SevenNet-0 (machine-learned potential) run on N1 Pr1 (Fm3̄m), under biaxial strain of -0.5% in the (001) plane finished: lowest optical phonon at the zone centre (negative if imaginary) = 159.7 cm⁻¹
PBE+D3(BJ) run on ZrPtS2Se2 (Pm), on the lattice of TiPtS2Se2 finished: lowest optical phonon at the zone centre (negative if imaginary) = 92.09 cm⁻¹
MACE-MPA-0 (machine-learned potential) run on K3 O4 Rb1 Se1 (R3m) finished: lowest optical phonon at the zone centre (negative if imaginary) = 29.11 cm⁻¹
r²SCAN run on ordered Si₀.₆₂₅Ge₀.₃₇₅ (P4̄3m), under uniaxial strain of -2.25% in the [110] direction finished: lowest optical phonon at the zone centre (negative if imaginary) = 105.5 cm⁻¹
GGA-PBEsol run on tetragonal LaOF finished: lowest optical phonon at the zone centre (negative if imaginary) = -47.44 cm⁻¹, mean electronic relative permittivity = 3.733, long-wavelength refractive index (mean over directions) = 1.932, birefringence (extraordinary less ordinary index) = -0.097
SevenNet-l3i5 (machine-learned potential) run on Al2 La1 O6 Y1 (Pm) finished: lowest optical phonon at the zone centre (negative if imaginary) = -203.9 cm⁻¹
AM05 run on Ag1 Hf2 (I4/mmm), under biaxial strain of +1.5% in the (001) plane finished: lowest optical phonon at the zone centre (negative if imaginary) = 114.4 cm⁻¹
SevenNet-l3i5 (machine-learned potential) run on NbTaTi6Si8 (Pmm2) finished: lowest optical phonon at the zone centre (negative if imaginary) = -49.71 cm⁻¹
GGA-PBEsol run on Ge5 Si1 (P3m1), +2% equibiaxial strain in (0001), other strain components zero finished: lowest optical phonon at the zone centre (negative if imaginary) = 55.27 cm⁻¹
SevenNet-l3i5 (machine-learned potential) run on Al4 Eu1 (I4/mmm) finished: lowest optical phonon at the zone centre (negative if imaginary) = 26.49 cm⁻¹
PBE+D3(BJ) run on WMoSe2Te2 (P-6m2), -0.75% biaxial strain in the (0001) plane finished: lowest optical phonon at the zone centre (negative if imaginary) = 31.06 cm⁻¹
PBE+D3(BJ) run on ordered GaTe₀.₅Se₀.₂₅S₀.₂₅ (Pm) finished: lowest optical phonon at the zone centre (negative if imaginary) = 50.23 cm⁻¹
GGA-PBE run on N2 Sn1 Zn1 (R3m) finished: lowest optical phonon at the zone centre (negative if imaginary) = 86.40 cm⁻¹
vdW-DF-cx run on Bi1 Na1 S2 (R3̄m) finished: lowest optical phonon at the zone centre (negative if imaginary) = 105.9 cm⁻¹
GGA-PBEsol run on I1 K1 (Pm3̄m), under biaxial strain of +1.6% in the (110) plane finished: lowest optical phonon at the zone centre (negative if imaginary) = 63.27 cm⁻¹, mean electronic relative permittivity = 3.359, long-wavelength refractive index (mean over directions) = 1.833 [lab value: unstrained I1 K1 (Fm-3m): refractive index 1.68 (single crystal, Tl-activated); unstrained I1 K1 (rock-salt, Fm-3m): electronic permittivity 2.69 (square of optical refractive index)]
GGA-PBE run on Li3 Te3 Tl1 (Pm3̄m) finished: lowest optical phonon at the zone centre (negative if imaginary) = 24.52 cm⁻¹